DFT results

With DFT (LDA), we obtain for the (110) surface of CoFe [Pm-3m] (7.9 Å film) a density of states within about 0.2 eV of the Fermi energy of 0.770 states/eV per atom, a spin polarization near the Fermi level of -50.49 %, a largest local magnetic moment (spin contribution) of 2.757 μ_B, a magnetocrystalline anisotropy energy (positive for an easy axis) of 0.044 meV per atom, an areal magnetocrystalline anisotropy energy density of the film (easy axis positive) of 0.527 mJ/m² and an orbital magnetic moment of the most magnetic element of 0.064 μ_B.
With DFT-HSE06, we obtain for MgZrSn(001) surface [#129] (d_slab = 7.8 Å) a density of states within about 0.2 eV of the Fermi energy of 0.524 states/eV per atom.